* AlAg (space group #12), ε_biax = +1% in the (100) plane, all other strains zero: PBEsol calculated band gap 0.00 eV
* CuAu-I ordered Ga0.5In0.5As: PET-OMat-S (machine-learned potential) (remark: without LO-TO splitting) highest zone-center phonon 229 cm⁻¹
* MnPS3 (manganese thiophosphate) (space group #12), +1.6% isotropic strain within the (001) plane: rev-vdW-DF2 volume 20.4 Å³ per atom
* In3Sc3B2N8 (space group P3m1): PBE density 4.838 g/cm³, mean distance to the nearest neighbour 1.924 Å, lattice constant a 3.357 Å, lattice constant c 21.56 Å, mean distance from the Sc site to its 4 nearest neighbours 2.081 Å
* Zn3GeO4 (space group Cm), at 2 GPa: PBEsol volume 12.4 Å³ per atom
* BiSbSe3, two-dimensional (2D) nanosheet, +2.25% in-plane biaxial strain: PBE0@PBE (remark: doubtful) electron affinity 4.89 eV
* TiTaC2 (space group #166): r2SCAN density of states within about 0.2 eV of the Fermi level 0.278 states/eV per atom, mean Fermi velocity 7.197 10⁵ m/s
* TiRuIrAl (space group #99), +3.6% isotropic strain within the (110) plane: MACE-MPA-0 (machine-learned potential) lowest optical phonon at the zone centre (negative if imaginary) 101.3 cm⁻¹